Calculated properties

r2SCAN run on Cl at the fcc Rh Σ5 (210)[001] symmetric tilt GB, substituted for Rh where the boundary is most open, one solute atom per 0.81 nm² of grain boundary (remark: this method missed its lab check) finished: energy of the segregated solute minus that of the solute on a substitutional site in bulk Rh = -1.40 eV
r2SCAN run on S at the coincidence interface of Rh(111) with N-terminated WC-type TaN(0001), substituting on the most open Rh site, one solute atom per 1.00 nm², matched at 16:13 surface cells, rotated by 13.9°, TaN strained by 1.5% and 1.5% (remark: not checked against measurements; an idealized interface, with no sites tried inside the TaN) finished: energy of the segregated solute minus that of the solute on a substitutional site in bulk Rh = -0.10 eV
r2SCAN run on titanium at the coincidence-site-lattice interface between rhodium (111) and titanium-terminated TiN(111), interfacial solute density of one atom per 1.00 nm², 16:13 surface cells in coincidence at 13.9°, TiN side strained by -0.4% and -0.4% (remark: not checked against measurements; an idealized interface, with no sites tried inside the TiN) finished: E_seg,min (from a bulk Rh substitutional site, negative if bound) = 0.18 eV